orthorhombic LaBiO3 (Pnma), at 300 kelvin
functional: r2SCAN meta-GGA
κph ∥ a: 3.2 W/m·K
lattice thermal conductivity along [010]: 3.6 W/m·K
lattice thermal conductivity along the c axis: 3.5 W/m·K

CrP2S6 (R3), at 600 K
functional: r²SCAN+rVV10
remark: metallic, and in good metals electrons carry most of the heat; the lattice part leaves out scattering by electrons, so may be too high
κph ∥ a: 5.4 W/m·K
lattice thermal conductivity along [010]: 5.4 W/m·K
lattice thermal conductivity along the c axis: 1.0 W/m·K